First-principles data

- Sn at the Σ3 (111)[1-10] STGB in bcc W, solute coverage 1.44 atoms/nm²: PBEsol (remark: the same calculation in r2SCAN missed its lab check) segregation energy at the most favorable segregation site, referenced to the lowest-energy bulk W site (negative means segregation is favorable) -1.51 eV